Calculations on monoclinic Sn2WO5 [C2/m] with r2SCAN with independent particles and HSE06's gap yield a high-frequency dielectric constant ε_∞ in the independent-particle approximation of 4.70, an Abbe value of 17.2, a spread of the absorption onset energy E_onset between polarisations of 0.15 eV, a photovoltaic efficiency limit for an absorber thickness of 500 nm of 0.5 % and an absorption coefficient at 589 nm of 0.00 per μm.
Calculations on orthorhombic LaIrH2 [Cmcm] with r²SCAN yield a calculated bandgap of 0.0 eV.